We ran r²SCAN+D3(BJ)-ATM on InLaLi2O4 (I-42m, tetragonal) and found that its static dielectric constant is 14.5.
When As4Ga3In (Amm2, orthorhombic) is calculated with WC, the volume is 25.6 Å³/atom.
When AlGaNa2S4 (I-4, tetragonal) is calculated with DD-RSH-CAM, the computed band gap is 5.22 eV.
When Cd3Mg (I4/mmm, tetragonal) (on the lattice of MgAg3) is calculated with DFT-r2SCAN, the resistivity from phonons at 300 K (in the basal plane) is 3.465 μΩ cm, the resistivity from phonons at 300 K (along c) is 3.667 μΩ cm, the electron-phonon coupling constant λ is 0.240 and the electrons' mean free path at 300 K is 26.65 nm. In experiments on unstrained Cd3Mg (ordered hcp, P63/mmc), the electron–phonon coupling constant is 0.33 (approximate, from point-contact EPI function, point-contact spectroscopy).
We ran r²SCAN+D3(BJ)-ATM on AlNaP2S6 (C2, monoclinic) and found that its electron effective mass is 0.61 m_e.
When CdMgS2 (R-3m, rhombohedral) is calculated with DFT-PBEsol, the volume is 23.9 Å³/atom.
When Ti4InC2P (P-6m2) is calculated with DFT-PBEsol, the volume is 13.5 Å³/atom.
When Cu2Al2SeTe3 (C2) is calculated with DFT-r2SCAN, the volume is 25.9 Å³/atom.
When Al2AsGaInSb3 (Pm, monoclinic) is calculated with DFT-r2SCAN, the volume is 28.9 Å³/atom.
When Cd3HgSe3Te2Zn (Cm, monoclinic) is calculated with HISS, the electron effective mass is 0.10 m_e.
When AlB2BaGaO7 (R3, rhombohedral) is calculated with DFT-PBEsol, the volume is 15.2 Å³/atom.
We ran B3PW91 on GeIn2MgO6 (R3, rhombohedral) and found that its computed band gap is 4.03 eV.
When AgAu3Cs4 (Pmm2, orthorhombic) is calculated with r²SCAN+SOC, the computed band gap is 0.00 eV.
We ran r²SCAN0+SOC on Ag2SeO4 (Fddd) (on the lattice of Ag2SO4) and found that its computed smallest direct gap is 3.217 eV.
We ran DFT-PBEsol on Li2CdSiSe2STe (Cm) and found that its bulk modulus is 38 GPa.
When Ba2GaO3Cl (P4/nmm) is calculated with DFT-PBEsol, the formation energy is -2.49 eV/atom.
We ran HSE12s+SOC on NiSiZr (P-62m, hexagonal) and found that its density of states within about 0.2 eV of the Fermi level is 0.303 states/eV per atom.
When CuGaLaPt (R3m, rhombohedral) is calculated with DFT-PBEsol, the elastic Debye temperature is 213.4 K.
We ran DD-PBE0 on S2Te (R-3m, rhombohedral) and found that its computed smallest direct gap is 0.908 eV.
When GaHfRhRu (F-43m, cubic) (+4.5% biaxial strain in the (001) plane) is calculated with PET-OMat-S (machine-learned potential), the lowest optical phonon at the zone centre (negative if imaginary) is 134.9 cm⁻¹.
When CdIn2O6Zn2 (R3m, rhombohedral) (at 2.5 GPa) is calculated with DFT-HSE06, the lowest optical phonon at the zone centre (negative if imaginary) is 44.41 cm⁻¹.
We ran PET-MAD-S 1.6 (machine-learned potential) on Al3GaN4 (P-43m, cubic) and found that its energy of mixing from AlN and GaN in the F-43m structure is -2.697 meV/atom.
We ran PET-OMat-S (machine-learned potential) on MgRh2W (P4/mmm, tetragonal) and found that its elastic constant C44 is 112.8 GPa, its Poisson's ratio (Hill average) is 0.271, its longitudinal speed of sound in a polycrystal is 5.000 km/s, its transverse speed of sound in a polycrystal is 2.801 km/s and its elastic Debye temperature is 375.6 K.
When Hg5S3Te2 (I-4m2, tetragonal) (on the lattice of Cd5S3Te2) is calculated with MACE-MPA-0 (machine-learned potential) (remark: without LO-TO splitting), the highest zone-center phonon is 226 cm-1.